{"compound": "Ba2Sn2Ge", "space_group": "C2/m", "method": "r2SCAN", "unscreened plasma energy of free electrons [eV]": 2.16, "least unscreened plasma energy over polarisations [eV]": 0.99, "lowest plasmon [eV]": 10.58, "sunlight absorbed by an opaque piece [%]": 51, "daylight through a 10 nm film [%]": 27, "width of hyperbolic range [eV]": 0.00}
{"compound": "AcF8Hg2Na", "space_group": "P2/m, #10", "method": "r²SCAN + SOC", "valence spin splitting [meV]": 0.00, "valence spin splitting coefficient α [eV Å]": 0.00, "conduction spin splitting [meV]": 0.00, "conduction spin splitting coefficient α [eV Å]": 0.00}
{"compound": "Au4InSn12", "space_group": "Im-3, #204", "method": "r2SCAN", "nearest neighbours (Au–Sn) [Å]": 2.75, "nearest neighbours (In–Sn) [Å]": 3.66}
{"compound": "Eu2Pt3CuSi4", "space_group": "P-4m2", "method": "r2SCAN", "mean Bader basin volume (Eu) [Å³]": 17.7, "mean Bader basin volume (Pt) [Å³]": 24.3, "mean Bader basin volume (Cu) [Å³]": 14.3, "mean Bader basin volume (Si) [Å³]": 13.2}
{"compound": "Y2Pt3ZnGe4", "space_group": "P-4m2", "method": "r2SCAN", "electrons per atom (filled shells, Ge 4s)": 1.4, "band centre from the Fermi level (filled shells, Ge 4s) [eV]": -9.33, "electrons per atom (filled shells, Ge 4p)": 3.0, "band centre from the Fermi level (filled shells, Ge 4p) [eV]": -3.92}
{"compound": "MnO12Rb2U3", "space_group": "R-3m, #166", "method": "HSE06", "theoretical least direct gap [eV]": 3.15, "theoretical band gap with spin-orbit coupling [eV]": 2.63}
{"compound": "CuPtZnZr", "space_group": "F-43m, #216", "method": "r2SCAN", "states at Fermi level with spin-orbit coupling [per eV per atom]": 0.59, "cohesive energy with spin-orbit coupling [eV/atom]": 4.61}
{"compound": "gamma-NH4Br", "space_group": "P4/nmm", "method": "r²SCAN+rVV10", "field gradient Vzz (N) [×10²¹ V/m²]": -0.007, "field gradient's asymmetry (N)": 0.00, "quadrupole coupling size (N) [MHz]": 0.0036, "highest NQR line (N) [MHz]": 0.0027, "field gradient Vzz (H) [×10²¹ V/m²]": 2.83, "field gradient's asymmetry (H)": 0.00}